| formula | space group | system | method | calculated energy band gap [eV] |
|---|---|---|---|---|
| K2NiF4-type Ba2ZrO4 | - | under +2.25% shear between [110] and [001] | hybrid DFT (HSE06) | 4.63 |
| NaLaS2 | R-3m | - | DSH | 4.07 |
| In4Sb3Bi | P-43m | - | mBEEF | 0.00 |
| TaNbO2I6 | Cm | - | r2SCAN+D3(BJ) | 0.93 |
| LaAuO2 | R-3m | at 4 GPa | HISS | 4.04 |
| CuGaC4N4 | P-43m | - | DD-r2SCANH | 6.57 |
| Hg4BrCl5I2 | Fmm2 | - | rVV10 | 0.60 |
| PbSiO4 | P2/c | - | hybrid DFT (HSE06) | 2.26 |
| NaLaTe2 | R-3m | - | hybrid DFT (HSE06) | 2.09 |
| VCr7 | Pm-3 | - | hybrid DFT (HSE06) | 0.00 |
| InAl3N4 | Amm2 | +3% (001) biaxial strain, out-of-plane dimension fixed | vdW-DF2 | 2.08 |
| PtNiCu6 | P4/mmm | - | hybrid DFT (HSE06) | 0.00 |